{"formula": "C₁₆H₁₃NO₇Zn", "sg": "P1̄, No. 2", "xc": "HSE06", "calculated least direct gap [eV]": 3.66, "calculated band gap with spin-orbit coupling [eV]": 3.61}